Computed values

With r2SCAN, we obtain for In8 Sr2 Zn1 (#123) a real part of the dielectric constant at a wavelength of 633 nm of -22 and a dielectric loss factor ε″ at 633 nm wavelength of 16. With r2SCAN, we obtain for Mg2 Ni3 Sb3 V1 (#9) a net spin moment of 0.00 μ_B/atom.